Simulation summary

Ge2Pb5C (Pm) by SCAN → calculated band gap 0.00 eV
Zn4S3O (P-43m) by revPBE → calculated band gap 1.17 eV